DFT results

| crystal | system | method | remark | E(+2/+1) − EV, with EV of GaN [eV] |
|---|---|---|---|---|
| O vacancy near the interface of SiO2 on polar GaN surfaces | N-face (000-1) GaN/a-SiO2 interface 2, site 2.7 Å into the SiO2, bonded to 2 Si | TASK | one site in one model; one charge is only metastable; not converged with the cell's size; the same calculation in HSE06 missed its lab check | 3.51 |